At the RPBE ΔSCF on r2SCAN+rVV10 geometries level, a surface Ta atom (bonded to 10 Ta, and to Ru of the adsorbate; 0.1 Å below the adsorbate-free surface's top heavy atom) beside reacted RuO4 (split into ORu (on Ta) and 3 × O (on Ta)) on clean Ta(110) (areal coverage of 0.81 per square nanometer) (remark: its lab check passed, but had no case like this; other products may be lower) shows a Ta 4f7/2 core-level binding energy relative to E_F (calibrated against one experimental peak) of 21.85 eV and a Ta 4f7/2 chemical shift referenced to the substrate's own Ta 4f7/2 line of 0.28 eV.